GFN1-xTB (tight binding) run on SnSi5C6 (space group P3m1, No. 156) finished: lowest optical-branch frequency at the BZ center (negative for an imaginary mode) = 80.09 1/cm
r²SCAN+D3(BJ) run on MoSTe (space group R3m, No. 160), ε_biax = -2.4% in the (0001) plane finished: lowest optical-branch frequency at the BZ center (negative for an imaginary mode) = 165.2 1/cm